{"formula": "NbNiGe", "sg": "Pnma", "xc": "r2SCAN", "enthalpy of formation [eV atom⁻¹]": -0.5}
{"formula": "Sc2Ni2SnSb", "sg": "P-4m2", "xc": "r2SCAN", "mean atomic volume [Å³ per atom]": 19}
{"formula": "threefold-coordinated oxygen vacancy adjacent to Zr in HfO2 at Δμ(O) = −3 eV", "xc": "VASP (PBEsol, Makov-Payne)", "thermal trap depth (1st electron) [eV]": 1.53, "lattice relaxation energy for the first electron [eV]": 1.06, "optical trap depth of the first electron [eV]": 2.59, "defect correlation energy U [eV]": 0.504, "E_binding [eV]": 0.0317}
{"formula": "KLaO2", "sg": "R-3m", "xc": "r2SCAN", "net magnetic moment μ [μB/atom]": 0.0}
{"formula": "NC–Si–CH2–Si–F dimer under +1.5% strain", "xc": "PBE", "sum of the strain and steric energies [eV per dimer]": 0.45}
{"formula": "C-face 3C-SiC(111) terminated with 2/3 ML CN and 1/3 ML P under −2.3% strain", "xc": "VASP (HSE06)", "depth of the valence band maximum below the vacuum level [eV]": 10.7, "electron affinity χs [eV]": 8.64}
{"formula": "RhCu6Au", "sg": "Fm-3m", "xc": "r2SCAN", "mean atomic volume [Å³ per atom]": 13}
{"formula": "(112) ErPt surface", "sg": "Cmcm", "xc": "r2SCAN", "specific surface energy [J/m²]": 1.4}